formula  symmetry  case  functional  remark  vacuum work function [eV]
(100)-oriented Zr$_{2}$PdH$_{2}$ surface  No. 139  7.9 Å film  DFT-PBEsol  -  4.0
(101)-oriented Sc$_{4}$TiIn$_{5}$ surface  No. 123  9.3 Å film  SOGGA  doubtful  3.6
SrRuGe3  P63/mmc  (10-10) surface, 10.6 Å film  hybrid DFT (HSE06)  -  3.6
(10-11)-oriented Ir$_{3}$Sn$_{4}$ surface  No. 166  10.7 Å film  rev-vdW-DF2  -  4.5
CaNi4Sn6  I-42m  (001) surface, 9.4 Å film  DFT (r2SCAN)  -  4.5
(010)-oriented Ti$_{2}$Mo$_{2}$CN surface  No. 44  6.3 Å film  DFT-PBEsol  -  4.0
(11-20)-oriented MgZr$_{2}$N surface  No. 160  6.5 Å film  DFT-PBEsol  -  3.1
RhPt3In  Cmcm  (001) surface, 7.9 Å film  DFT (r2SCAN)  -  5.1
(100)-oriented BaInGa$_{2}$Ge surface  No. 5  4.8 Å film  mBEEF  -  3.9
(001)-oriented Au$_{5}$Ag$_{2}$In$_{3}$ surface  No. 15  5.2 Å film  HISS  -  4.3
ScAsTe  P4/nmm  (100) surface, 5.8 Å film  DFT-PBEsol  -  4.6
(10-10)-oriented LiAuH$_{2}$ surface  No. 166  9.1 Å film  DFT-PBEsol  doubtful  4.1